Calculated properties

formula & symmetry & case & method & remark & result \\
\hline
elementary step Al(CH3CH(CH2)CH3)2* + RuCl4* → Al(CH3CH(CH2)CH3)2Cl* + RuCl3* over RuAl(100) with Al termination & - & - & r2SCAN+rVV10//rev-vdW-DF2 & this method puts whole depositions too far uphill; a bond is so stretched that an adsorbate may be little more than its pieces & reaction energy E_rxn, non-interacting separate adsorbates -0.59 eV \\
hydrogen–iridium neutral-atom pair in isolation & - & lowest state found, impact parameter b = 0, vs. E_cm & scalar-relativistic LDA & not checked against measurements & minimum internuclear distance at a collision energy of 300 eV 0.3728 Å; minimum internuclear distance at a collision energy of 1000 eV 0.2244 Å; minimum internuclear distance at a collision energy of 3000 eV 0.1307 Å \\
a Ge dangling bond (backed by three O) near the interface of GeO2 on Ge(001) & - & 3.6 Å into the amorphous GeO2 from interface 2 & HSE & one site in one model; not converged with the cell's size; this method missed its lab check & energy of the +1/0 charge transition level above the valence-band maximum of germanium 0.04 eV; trap level depth E_c − E_t for the +1/0 transition, relative to E_c of germanium 0.63 eV; thermodynamic charge-state transition energy (+1/0) measured from the valence band top of amorphous GeO2 3.31 eV; (+1/0) charge transition level below the CBM of amorphous GeO2 1.87 eV \\
wurtzite Al0.67Sc0.33N:Ca (12.5% of cation sites) with compensating N vacancies (4.17% of N sites) & - & zero stress, single Al26Sc16Ca6N46 SQS, monodomain state & r²SCAN & not checked against measurements; linear only in small strains & elastic modulus C11 235 GPa; elastic modulus C12 129 GPa; elastic modulus C13 113 GPa; elastic modulus C33 151 GPa; elastic modulus C44 88 GPa \\
4H-SiC & P63mc, hexagonal & Ta interstitial (Ta_i), chemical potentials referenced to the elemental phases & rev-vdW-DF2 with HSE06 band edges & a lower state may be missing; not checked against measurements & formation energy (E_F = E_g/2) 9.50 eV; lowest-formation-energy charge state at midgap 2 e \\
gas-phase dissociative ionization e⁻ + Hf(NMe2)2(OMe) → Hf(NMe2)(OMe)⁺ + NMe2 + 2 e⁻ & - & - & PBE0-D3(BJ)//ωB97X-D3(BJ) & not checked against measurements & thermochemical threshold at 0 K 9.49 eV \\
gas-phase ion-pair formation e⁻ + tBuBr → tBu⁺ + Br⁻ + e⁻ & - & parent molecule: tert-butyl bromide & CCSD(T)//ωB97X-D3(BJ) & not checked against measurements & thermochemical threshold at 0 K 6.52 eV \\
HfPdGe & P21/m, monoclinic & r2SCAN-optimized geometry with lattice parameters b < a < c & r2SCAN + SOC + Boltzmann transport with a constant mean free path & the same calculation in r2SCAN missed its lab check; so anisotropic that a polycrystal's value can lie far from the mean & single-band carrier concentration at 295 K from the absolute value of the mean R_H 0.642 ×10²² cm⁻³; Hall mobility at 295 K divided by the mean free path in nm 1.83 cm² V⁻¹ s⁻¹ \\
(3-aminopropyl)triethoxysilane adsorbed on amorphous Al2O3 with 7.2 OH per nm² & - & undissociated, 0.45 molecules/nm² & rev-vdW-DF2//r2SCAN+rVV10 & not checked against measurements; one small patch, and a learned potential made the glass; the surface is metastable, as it has a lower form & energy of adsorption, negative when adsorption is favorable -2.13 eV \\
diamond cubic Si & Fd-3m & Al on Si's site next to Zn on Si's site, charge 0, spin 1/2, about Cs symmetry, nucleus: Si with 1 Zn at 2.32 Å and 3 Si at 2.33 to 2.36 Å, 4.06 Å from the atom with the most spin & HSE & the cell is far too small for this state; rough, as it's sensitive to the k-mesh; the isotropic part lacks core polarization & ²⁹Si A-tensor principal component of least magnitude 10.5 MHz; ²⁹Si hyperfine parameter A_2 (principal values ordered by magnitude) 13.8 MHz; largest-magnitude principal value of the ²⁹Si hyperfine tensor 16.3 MHz \\
ZrCl4 adsorbed on bare α-quartz SiO2(0001) with siloxane-bridge termination & - & undissociated, 0.70 molecules/nm² & r2SCAN+rVV10 & - & surface deformation energy 0.01 eV; ΔE_def of the adsorbate 0.01 eV; interaction energy of the deformed adsorbate and surface -0.42 eV; E_ads,nl (nonlocal dispersion part of the adsorption energy) -0.29 eV; ΔZPE of adsorption 0.01 eV; maximum adsorbate vibrational wavenumber (harmonic approximation) 423 1/cm \\
Si(SiH3)3–OH molecule in water & - & prior to attack on the bond marked by the dash & B3LYP-D4/C-PCM & - & distance between the central Si and the leaving O 1.682 Å \\